{"formula": "intermetallic CaPd2In", "sg": "#194", "xc": "DFT-r2SCAN", "plasma frequency [eV]": 5.82, "rms Fermi velocity [×10⁵ m/s]": 7.97, "resistivity times mean free path [×10⁻¹⁶ Ω m²]": 12.2, "lowest plasma frequency [eV]": 4.47, "highest plasma frequency [eV]": 6.39, "resistivity times mean free path along best axis [×10⁻¹⁶ Ω m²]": 10.3}
{"formula": "intermetallic Sc2Fe2Ga", "sg": "#71", "xc": "DFT-r2SCAN", "plasma frequency [eV]": 2.44, "rms Fermi velocity [×10⁵ m/s]": 2.38, "resistivity times mean free path [×10⁻¹⁶ Ω m²]": 22.3, "lowest plasma frequency [eV]": 1.95, "highest plasma frequency [eV]": 3.08, "resistivity times mean free path along best axis [×10⁻¹⁶ Ω m²]": 17.0}